Computed values

ordered Ba0.5Sr0.5ZrO3 (I-42m) was studied in PBE+U, where its theoretical bandgap equals 3.52 eV. Within SCAN, TaMoC2 (R-3m) (P = 9 GPa) is found to have a theoretical bandgap of 0.00 eV. Within WC, LaYN2 (P-6m2) (P = 5 GPa) is found to have a theoretical bandgap of 0.00 eV. thorium dodecaboride (Fm-3m) (P = 2.5 GPa) was studied in DFT-PBEsol, where its theoretical bandgap equals 0.00 eV. ZrCuInBi (P4/nmm) (biaxially strained by +2% in the (001) plane) was studied in DFT-PBE, where its theoretical bandgap equals 0.00 eV. Within HSE06@PBE, InGaAl4N6 (Cm) (biaxially strained by -3% in the (010) plane) is found to have a theoretical bandgap of 3.67 eV. LaCu2In (Fm-3m) (-4.5% uniaxial strain along [111], other dimensions held) was studied in DFT-PBEsol, where its theoretical bandgap equals 0.00 eV. Within DFT-PBE, Ba3HfZr2O9 (Cmmm) (same cell size and shape as Ba3HfTi2O9) is found to have a theoretical bandgap of 3.47 eV. Within RPBE, ZrTiSi2 (Pmn21) is found to have a theoretical bandgap of 0.00 eV. Within rSCAN, SrHfAu8Sb4 (C2/m) is found to have a theoretical bandgap of 0.00 eV. Within TPSS, yttrium sesquioxide (P-42_1c) is found to have a theoretical bandgap of 3.75 eV. In experiments on Y2O3 (cubic, Ia-3), the band gap is 5.6 eV. AuHO (Aem2) (biaxially strained by -1.6% in the (100) plane) was studied in optB86b-vdW, where its theoretical bandgap equals 0.20 eV. Within DFT-PBEsol, Mo3FeN4 (P2/m) is found to have a theoretical bandgap of 0.00 eV. Within LDA (VWN), a sheet of HgSnBr6 is found to have a theoretical bandgap of 1.73 eV. Ba2SbVO6 (P4/mmm) was studied in DFT-HSE06, where its theoretical bandgap equals 0.00 eV. ordered Mg0.5Cd0.5Se (P3m1) (same cell size and shape as MgZnSe2) was studied in GLLB-SC, where its theoretical bandgap equals 3.13 eV. Within DFT-r2SCAN, CuCdSn2O6 (R3) is found to have a theoretical bandgap of 0.00 eV. PdNi (P-6m2) (+0.75% biaxial strain in the (10-10) plane) was studied in DFT (LDA), where its theoretical bandgap equals 0.00 eV. CdSnSi2O7 (C2) was studied in GW (G₀W₀@PBEsol), where its theoretical bandgap equals 4.67 eV. aluminium antimonide (R-3m) (P = 2 GPa) was studied in DFT-PBEsol, where its theoretical bandgap equals 0.00 eV. Experimentally, AlSb (zincblende, F-43m) at ambient pressure has a band gap of 1.6 eV (0 K). Within PBE+D3(BJ), ordered NbW0.5Mo0.5Se4 (Imm2) (biaxially strained by +1% in the (010) plane) is found to have a theoretical bandgap of 0.00 eV. Ga3ScO6 (Cm) (at 4 GPa) was studied in DFT-PBE, where its theoretical bandgap equals 2.68 eV. Within optB88-vdW, TaMoSe4 (Cm) (biaxially strained by -2% in the (100) plane) is found to have a theoretical bandgap of 0.00 eV. LiCaGaAs2 (P3m1) was studied in PBE+D3, where its theoretical bandgap equals 0.00 eV. pyrochlore La2Ti2O7 (Fd-3m) (-1.5% uniaxial strain along [110]) was studied in DFT-PBE, where its theoretical bandgap equals 2.79 eV. When unstrained La2Ti2O7 (P21) is measured, the optical gap is 4.0 eV. ordered Si1.5Ge0.5C (I-4m2) was studied in DFT-r2SCAN, where its theoretical bandgap equals 0.00 eV. Within HSE03, LiAuTa2O6 (R3) (on the lattice of LiAgTa2O6) is found to have a theoretical bandgap of 2.74 eV. Within DFT-PBEsol, monoclinic LaTaO4 (P21/c) (+1.5% uniaxial strain along [100], other dimensions held) is found to have a theoretical bandgap of 3.40 eV. Within DFT-PBE, Sr2TiSnO6 (I4/m) is found to have a theoretical bandgap of 3.12 eV. ordered GeS0.25Te0.25Se0.5 (Pm) (biaxially strained by -1.5% in the (001) plane) was studied in PBE0@PBE, where its theoretical bandgap equals 1.60 eV. Li4PbSe2I2 (P4/mmm) ([100] axis strained uniaxially by +1.2%) was studied in DFT (LDA), where its theoretical bandgap equals 0.69 eV. Within DFT-r2SCAN, BaTaO3 (Pm-3m) (biaxially strained by -2% in the (001) plane) is found to have a theoretical bandgap of 0.00 eV.